[DFT-HSE06] tetragonal HgFr2F2Cl2 (I4/mmm), (100) slab, film 9.9 angstroms in thickness: E_vac − E_CBM = 2.47 eV
[vdW-DF-C09] monoclinic Bi2CaO4 (C2/m), (001) slab, film 12.2 angstroms in thickness: E_vac − E_CBM = 3.82 eV
[DFT-HSE06] orthorhombic HgSe (Pmn21), (100) slab, film 7.9 angstroms in thickness (remark: doubtful: a label or description may not fit the structure that was computed): E_vac − E_CBM = 4.39 eV
[DFT-PBEsol] orthorhombic LiKO (Cmce), (001) slab, film 12.8 angstroms in thickness: E_vac − E_CBM = 2.12 eV
[HSE12] Pd2PtTe3Se3, sheet (remark: doubtful): E_vac − E_CBM = 3.88 eV
[DFT-PBEsol] hexagonal Li2Ba2SbBi (P-6m2), (11-20) slab, film 7.4 angstroms in thickness: E_vac − E_CBM = 3.22 eV
[DFT (LDA)] CaPtH4, (001) film, about 10 Å thick (on the ordered crystal's own axes): E_vac − E_CBM = 4.82 eV
[r²SCAN+D3(BJ)-ATM] monoclinic PtSn2S6 (C2/m), sheet, number of layers: 1: E_vac − E_CBM = 4.88 eV
[PBEsol+SOC] VSe2, sheet: E_vac − E_CBM = 5.46 eV
[TASK] rhombohedral Po3Bi2 (R-3m), sheet, 3 ML: E_vac − E_CBM = 4.08 eV
[DFT-r2SCAN] AlGaN2 (P3m1), (11-20) surface, 6.3 Å film: E_vac − E_CBM = 3.37 eV
[HISS+SOC] rhombohedral AuBa2P (R3m), (11-20) slab, film 9.1 angstroms in thickness: E_vac − E_CBM = 1.95 eV
[rVV10] Sn2Pt2SSe7 (Cm), sheet, 2 layers (remark: doubtful): E_vac − E_CBM = 4.91 eV
[HISS+SOC] orthorhombic ZnMg2SSe2 (Cmc21), (100) slab, film 18.5 angstroms in thickness: E_vac − E_CBM = 3.01 eV
[DFT-r2SCAN] AgAs2 (P21/c), (001) surface, 15.4 Å film: E_vac − E_CBM = 4.77 eV
[r²SCAN+D3(BJ)] rhombohedral VTe2 (R3m), sheet, number of layers: 1: E_vac − E_CBM = 4.92 eV
[DFT (LDA)] CaMg2AsSb (P3m1), (11-20) surface, 6.7 Å film: E_vac − E_CBM = 3.93 eV
[DFT-r2SCAN] Rb3NiO2, (100) film, about 9 Å thick, with Cs for the outermost Rb: E_vac − E_CBM = 1.43 eV
[DFT (LDA)] Mn2GeI6 (P-31m), sheet, 1 layer (remark: not the ground state): E_vac − E_CBM = 3.87 eV
[HISS+SOC] monoclinic AlGa3Sc2N6 (C2/m), (100) slab, film 4.5 angstroms in thickness: E_vac − E_CBM = 2.49 eV
[DFT-HSE06] Cs2VOF5 (I4mm), (100) surface, 9.3 Å film: E_vac − E_CBM = 4.45 eV
[BLYP+D3(BJ)] CaZnSbH (R3m), (11-20) surface, 6.4 Å film: E_vac − E_CBM = 2.63 eV
[HSE12] monoclinic CdMg5S6 (C2/m), (010) slab, film 5.5 angstroms in thickness: E_vac − E_CBM = 3.59 eV
[DFT-r2SCAN] cubic KSbF6 (Fm-3m), (001) slab, film 13.6 angstroms in thickness: E_vac − E_CBM = 3.98 eV